Computed values

| crystal | symmetry | method | CBM effective mass [m₀] |
|---|---|---|---|
| Zn<sub>2</sub>InPN<sub>4</sub> | I-4, No. 82 | GGA-PBEsol | 0.24 |